First-principles data

P-type conduction in LiMg2Ga (Fm-3m, cubic) was studied in r²SCAN + spin-orbit coupling (remark: The undoped crystal's own electrons and holes change the coefficient by 10 μV/K or more up to 10²¹ per cm³ at 300 K, up to 10²¹ at 600 K and up to 10²¹ at 900 K, and the second set's often at heavier doping and lower temperature too. Those values, of which some even have their sign reversed, hang on the overlap, and on giving electrons and holes the same relaxation time. r2SCAN can close a real gap. HSE06 gives these bands no gap), where its Seebeck coefficient at 900 K (doping 1e+18 per cm³) equals -3 μV/K, its Seebeck coefficient at 900 K (doping 1e+19 per cm³) equals -2 μV/K, its Seebeck coefficient at 900 K (doping 1e+20 per cm³) equals -1 μV/K and its Seebeck coefficient at 900 K (doping 1e+21 per cm³) equals 8 μV/K.
Within r²SCAN + spin-orbit coupling, conduction-band electrons in Ag5(PO4)F2 (Amm2, orthorhombic) (remark: The undoped crystal's own electrons and holes change the coefficient by 10 μV/K or more up to 10¹⁹ per cm³ at 600 K and up to 10¹⁹ at 900 K, and the second set's often at heavier doping and lower temperature too. Those values hang on the gap, and on giving electrons and holes the same relaxation time. r2SCAN usually makes a gap too narrow. HSE06 gives these bands a gap of 1.47 eV) is found to have a Seebeck coefficient at 900 K (doping 1e+18 per cm³) of -140 μV/K, a Seebeck coefficient at 900 K (doping 1e+19 per cm³) of -170 μV/K and a Seebeck coefficient at 900 K (doping 1e+20 per cm³) of -154 μV/K.
Conduction-band electrons in HfS3 (P21/m, monoclinic) was studied in HSE06 + spin-orbit coupling, where its Seebeck coefficient at 900 K (doping 1e+18 per cm³) equals -631 μV/K, its Seebeck coefficient at 900 K (doping 1e+19 per cm³) equals -432 μV/K, its Seebeck coefficient at 900 K (doping 1e+20 per cm³) equals -237 μV/K and its Seebeck coefficient at 900 K (doping 1e+21 per cm³) equals -93 μV/K.
Within r²SCAN + spin-orbit coupling, conduction-band electrons in CuInTeS (R3m, rhombohedral) (remark: The undoped crystal's own electrons and holes change the coefficient by 10 μV/K or more up to 10²⁰ per cm³ at 300 K, up to 10²¹ at 600 K and up to 10²¹ at 900 K, and the second set's often at heavier doping and lower temperature too. Those values hang on the overlap, and on giving electrons and holes the same relaxation time. r2SCAN can close a real gap. HSE06 gives these bands no gap) is found to have a Seebeck coefficient at 900 K (doping 1e+18 per cm³) of -37 μV/K, a Seebeck coefficient at 900 K (doping 1e+19 per cm³) of -37 μV/K, a Seebeck coefficient at 900 K (doping 1e+20 per cm³) of -41 μV/K and a Seebeck coefficient at 900 K (doping 1e+21 per cm³) of -63 μV/K.
Conduction-band electrons in cubic Zn3N2 was studied in r²SCAN + spin-orbit coupling (remark: The undoped crystal's own electrons and holes change the coefficient by 10 μV/K or more up to 10¹⁸ per cm³ at 600 K and up to 10¹⁹ at 900 K, and the second set's often at heavier doping and lower temperature too. Those values hang on the gap, and on giving electrons and holes the same relaxation time. r2SCAN usually makes a gap too narrow. HSE06 gives these bands a gap of 0.93 eV), where its Seebeck coefficient at 900 K (doping 1e+18 per cm³) equals -78 μV/K and its Seebeck coefficient at 900 K (doping 1e+19 per cm³) equals -94 μV/K.
Within r²SCAN + spin-orbit coupling, conduction-band electrons in CdGaSbS (R3m, rhombohedral) (remark: The undoped crystal's own electrons and holes change the coefficient by 10 μV/K or more up to 10¹⁸ per cm³ at 600 K and up to 10¹⁸ at 900 K, and the second set's often at heavier doping and lower temperature too. Those values hang on the gap, and on giving electrons and holes the same relaxation time. r2SCAN usually makes a gap too narrow. HSE06 gives these bands a gap of 0.68 eV) is found to have a Seebeck coefficient at 900 K (doping 1e+18 per cm³) of -139 μV/K, a Seebeck coefficient at 900 K (doping 1e+19 per cm³) of -201 μV/K and a Seebeck coefficient at 900 K (doping 1e+20 per cm³) of -86 μV/K.
Conduction-band electrons in ZnIn2Te2S2 (P1, triclinic) was studied in r²SCAN + spin-orbit coupling, where its Seebeck coefficient at 900 K (doping 1e+18 per cm³) equals -447 μV/K, its Seebeck coefficient at 900 K (doping 1e+19 per cm³) equals -260 μV/K and its Seebeck coefficient at 900 K (doping 1e+20 per cm³) equals -142 μV/K.
Within HSE06 + spin-orbit coupling, conduction-band electrons in HgZnTe2 (Pmn21, orthorhombic) is found to have a Seebeck coefficient at 900 K (doping 1e+18 per cm³) of -310 μV/K and a Seebeck coefficient at 900 K (doping 1e+19 per cm³) of -144 μV/K.